Calculated properties

| Crystal | Space group | System | Method | r$_{min}$(Cu–O), charge state q = -2 [Å] | Magnitude of the Cu displacement from its lattice site for defect charge -2 [Å] | r$_{min}$(Cu–O), charge state q = -3 [Å] | Magnitude of the Cu displacement from its lattice site for defect charge -3 [Å] | r$_{min}$(Cu–O), charge state q = -4 [Å] | Magnitude of the Cu displacement from its lattice site for defect charge -4 [Å] |
|---|---|---|---|---|---|---|---|---|---|
| ferroelectric lithium tantalate | R3c | Cu dopant on a Ta site (Cu$_{Ta}$) | HSE | 1.97 | 0.08 | 2.00 | 0.10 | 2.11 | 0.08 |